Calculated properties

Formula, Symmetry, Method, Calculated Eg [eV]
IrAg2Cu2Al5, No. 8, r²SCAN, 0.00